Simulation summary

Crystal, Case, Theory, Remark, Harmonic vibrational wavenumber ν̃ [cm⁻¹]
amorphous SiO₂ slab bearing 4.1 OH per square nanometer of surface, "band of the bend of OH bonded to Si (mixed with the Si-O stretch of OH bonded to Si; one mode per cell) at the reacting site after the step O-H* + O-SiCl3* → (O)2SiCl2* + HCl (earlier: SiCl4 binds at O-H and loses Cl as HCl), slab model with a cell area of 1.5 nm²", r²SCAN+rVV10, "such values missed their lab check in r2SCAN+rVV10; one small patch, and a learned potential made the glass; the product may have lower forms", 927
"Si(100)-(2×1), with one H on each dimer atom", "band of the symmetric Si-Cl stretch of Cl bonded to Si (mixed with the Si-Si stretch of Si bonded to C, two Cl and Si; one mode per cell) at the reacting site after the step Si-H* + Si(nPr)Cl3 → Si-Si(nPr)Cl2* + HCl, 1.2 nm² cell", PBEsol, the product may have lower forms, 504